DFT results

formula	space group	case	theory	Cl adsorption energy (BEEF-vdW) [eV]	BEEF-vdW-computed energy of adsorption for OH [eV]	BEEF-vdW adsorption energy of Cl relative to that of OH [eV]
Ni4Al3Si	R3	(21-31) surface, slab: large	BEEF-vdW, on RPBE's structures	-1.42	-1.31	-0.11